Computed values

In6Se3S2 in R-3m was studied in PET-OMat-S (machine-learned potential), where its atomic volume equals 26.4 Å³/atom.
SrPbZn2Cl8 in I-4 was studied in LDA (remark: doubtful: it includes the strain energy of another functional's geometry), where its formation energy equals -1.66 eV/atom.